ordered Ba0.5Ca0.5Hf0.5Ti0.5O3 [I-4], at 5 GPa by LDA => hole eff. mass (directional harmonic avg.) 1.185 m₀
Ni3Fe [Pmmn] by PBE => DOS within ~0.2 eV of E_F 0.891 states/eV per atom, spin polarisation of the electronic states near the Fermi level -62.78 %, largest local spin magnetic moment μ_spin 2.816 Bohr magnetons; vs experiment: Ni3Fe (Cu3Au type, Pm-3m): ordered moment 2.99 μB (for Fe, ordered state)
Cd5Zn3SSe7 [R3m] by PBEsol => enthalpy of formation -0.59 eV per atom
RuCo3Si4 [R3], -1.5% uniaxial strain along [1-100] by PBEsol => DOS within ~0.2 eV of E_F 0.608 states/eV per atom, spin polarisation of the electronic states near the Fermi level -31.44 %, largest local spin magnetic moment μ_spin 0.250 Bohr magnetons, strain energy per atom 2.343 meV per atom, stress along the uniaxial loading direction (positive for tension) -4.522 GPa
TaWMo2P4 [Pmm2], +1.6% biaxial strain in the (001) plane by RPBE => atomic volume 15.4 Å^3/atom
TiNi3GeSi3 [Pm] by MACE-MPA-0 (machine-learned potential) => min. optical phonon freq. at Γ (imag. as negative) 77.96 cm⁻¹
Re2CuGa [P4/mmm] by PBEsol => theoretical VBM–CBM gap 0.00 eV
Hf2IrNi [P4/mmm] by LDA => DOS within ~0.2 eV of E_F 0.814 states/eV per atom, mean Fermi velocity ⟨v_F⟩ 3.603 10⁵ m/s